| compound | space group | system | method | remark | result |
|---|---|---|---|---|---|
| MnMo2V6 (001) surface | C2/m, no. 12 | 12.6 Å thin film | LDA | doubtful: it includes the strain energy of another functional's geometry | surface energy γ 3.51 J/m² |
| SnSi3C2Ge2 | C2, no. 5 | neutral Vac_{Si} (site 2 of 2), 32 atoms per supercell, pure elements as reference | mBEEF | doubtful: it includes the strain energy of another functional's geometry | E_form 3.20 eV |
| Ba2AgO3 | Immm | - | r2SCAN | - | DOS within ~0.4 eV of EF 0.115 states/eV per atom |
| Sn3Si3N8 | Pm, no. 6 | - | MACE-MPA-0 (machine-learned potential) | - | V/N 13.6 Å³/atom |
| CrTiC | P-62m, no. 189 | Ge_{C} (9-fold site), on 1 of 9 sublattice sites | PBEsol+DMFT | - | largest lasting magnetic moment of any d shell in the paramagnetic regime 0.594 μ_B; largest instantaneous d-electron local moment 1.999 μ_B |
| Ba2ZnO3 | C2/c | H substituting for O (site 1 of 4), 1 in 12 | vdW-DF | - | substitution energy E_sub 5.13 eV |
| AgBaTeF | P4/nmm, no. 129 | Mn_{Ag}, on 1 of 8 sublattice sites | r2SCAN+rVV10 | - | total spin moment per cell 4.074 μ_B; largest single-site spin moment (m_max) 4.029 μ_B |
| Li2CaHfF8 | I-4 | O substituting for F (next to 1 Hf and 1 Li), 1 in 32 | PBE0 | - | calculated HOMO-LUMO gap 4.835 eV; total spin moment per cell 1 μ_B; largest single-site spin moment (m_max) 0.831 μ_B |
| La2Cu5PdAl | Cm | - | r2SCAN | - | formation energy from the elements -0.27 eV atom⁻¹ |
| Ga3N2P | Imm2, no. 44 | Si_{P}, on 1 of 5 sublattice sites | PBEsol | - | substitution energy E_sub 1.80 eV |
| CuLaSrSe3 | P-1, no. 2 | neutral Vac_{Cu}, 36 atoms per supercell, pure elements as reference | r2SCAN | - | E_form 0.64 eV |
| Sc3AsS2 | C2/m, no. 12 | P_{As}, on 1 of 5 sublattice sites | r2SCAN | - | DOS within ~0.4 eV of EF 0.441 states/eV per atom |
| potassium manganese chloride (100) surface | P4/mbm, no. 127 | 10.3 Å thin film | HSE03 | not the ground state | calculated bandgap 3.86 eV |
| ZnN6 | P1, no. 1 | neutral Cl_{i}, calculated in a cell of 28 atoms | r2SCAN+D3(BJ)-ATM | - | calculated width of the largest electronic gap close to EF 3.349 eV; calculated HOMO-LUMO gap 0.315 eV |
| Ni2Pt3PdFe3 | Cm, no. 8 | - | optB88-vdW | - | DOS within ~0.4 eV of EF 0.923 states/eV per atom; spin polarisation of the electronic states near the Fermi level -45.22 %; largest single-site spin moment (m_max) 3.093 μ_B |
| K2SbBr5 (001) surface | C2, no. 5 | 15.7 Å thin film | PET-OMAD-S (machine-learned potential) | - | surface energy γ 0.05 J/m² |
| MnMg2Br6 | P-31m, no. 162 | - | LAK | doubtful | hole effective mass (harmonic mean over directions) 1.308 m_0 |
| SnGa2CdAs4 | I-42m, no. 121 | Sc_{Sn}, on 1 of 5 sublattice sites | HSE06 | doubtful: it includes the strain energy of another functional's geometry | substitution energy E_sub -0.69 eV |
| Zn5HgS3Se3 | Pm, no. 6 | - | HSE06 | - | calculated width of the largest electronic gap close to EF 2.080 eV; calculated HOMO-LUMO gap 2.080 eV |
| AuAsS4 | P-1, no. 2 | neutral Au_{S} (site 3 of 4), calculated in a cell of 36 atoms | LDA | doubtful: the moment doesn't fit the electron count, so bands are partly filled on this k-mesh | total spin moment per cell 0.591 μ_B; largest single-site spin moment (m_max) 0.102 μ_B |
| AlIn6Mg5 | Immm, no. 71 | - | PBEsol | - | DOS within ~0.4 eV of EF 0.409 states/eV per atom |
| Ni3PtFe2Mn4 | P4mm, no. 99 | - | PBEsol+DMFT | - | largest lasting magnetic moment of any d shell in the paramagnetic regime 3.410 μ_B; largest instantaneous d-electron local moment 3.593 μ_B |
| PtSnHfSe6 | - | Sb_{Sn} in a sheet, on 1 of 4 sublattice sites | HISS | - | total spin moment per cell 1 μ_B; largest single-site spin moment (m_max) 0.118 μ_B |
| Zn5HgMg2S8 | P3m1, no. 156 | Br_{S} (site 3 of 8), on 1 of 24 sublattice sites | HSE06 | - | calculated width of the largest electronic gap close to EF 1.377 eV; calculated HOMO-LUMO gap 0.000 eV |
| Bi2La3Te | P-3m1, no. 164 | - | LDA | doubtful: it includes the strain energy of another functional's geometry | formation energy from the elements -1.29 eV atom⁻¹ |
| HfNiAl | P-62m | (10-10) surface, 17.7 Å film | v2-sregTM | - | DOS within ~0.2 eV of EF 0.516 states/eV per atom |
| wurtzite-derived Mg2PN3 | - | Sb_{Mg}, 6.25% Sb doping | vdW-DF2 | - | calculated HOMO-LUMO gap 0.446 eV |
| ZnCd3Se3Te (010) surface | Cm, no. 8 | 4.3 Å thin film | r2SCAN+rVV10 | - | CBM depth below vacuum 3.45 eV |
| Cs4K3RbCd8Sb4As4 | P1 | - | HSE06 | - | mean interatomic distance between potassium and its 8 nearest neighbouring atoms 3.561 Å |
| Ta3W4Mo2 | P-3m1 | - | r2SCAN | - | length of lattice vector a 4.536 Å; cell parameter along the c axis 8.289 Å |
| Al2In3N3P2 | Cm, no. 8 | neutral Vac_{In} (site 3 of 3), calculated in a cell of 30 atoms | PBEsol+SOC | doubtful: the moment doesn't fit the electron count, so bands are partly filled on this k-mesh | total spin moment per cell 0.836 μ_B; largest single-site spin moment (m_max) 0.268 μ_B; maximum absolute local orbital moment 0.001 μ_B |
| CoCeGe3 (100) surface | I4mm, no. 107 | 10.6 Å thin film | PBEsol | - | average distance from each atom to its closest neighbor 2.428 Å; z_max − z_min of the slab's atomic positions 8.765 Å; separation of the closest pair of atoms 2.220 Å |